Calculated properties

1. CuAgBrI (R3m, #160): MACE-MPA-0 (machine-learned potential) C44 6.69 GPa, Hill-averaged Poisson ratio 0.389, longitudinal sound velocity v_l (polycrystalline) 2.907 km/s, polycrystalline transverse sound velocity 1.237 km/s, θ_D from the mean sound velocity 134.6 K
2. PbMgSeTe (R3m, #160): PET-OMat-S (machine-learned potential) C44 26.60 GPa, Hill-averaged Poisson ratio 0.275, longitudinal sound velocity v_l (polycrystalline) 3.411 km/s, polycrystalline transverse sound velocity 1.900 km/s, θ_D from the mean sound velocity 207.0 K